At the r2SCAN+rVV10 level, the reaction H2S(g) → SH* + H* (dissociative adsorption) at neighbouring atoms of two dimers in one row (bare Si and bare Si) on clean Si(001)-2x1 (2.36 nm² supercell) (remark: not checked against measurements) shows a ΔE_ads before reaction (negative if bound) of -1.01 eV.
According to r2SCAN+rVV10, the reaction O-H* + SnI4 → O-SnI3* + HI (first ligand exchange) on α-cristobalite SiO2(101) with 4.9 single silanols per nm² (1.63 nm² cell) (remark: not checked against measurements) has a pre-reaction adsorption energy (negative = energetically favorable) of -0.70 eV, an E(separated products) − E(separated reactants) of 0.45 eV, an E(adsorbed products before desorption) − E(separated reactants) of 0.07 eV and a gaseous product desorption energy of 0.38 eV.
According to r2SCAN+rVV10, the etch step (*Ge)(*GeH)GeF2 + H2O(g) → (*Ge)GeF2(OH) + *GeH2 (H2O breaking the Ge-Ge chain bond; once the site has reacted with 1 HF) on Ge(110) surface with each topmost Ge atom bonded to one H atom (cell area 1.36 nm²) (remark: not checked against measurements) has an energy of adsorption before reaction (negative = favourable) of -0.33 eV and a product energy minus the sum of the isolated reactant energies of 0.31 eV.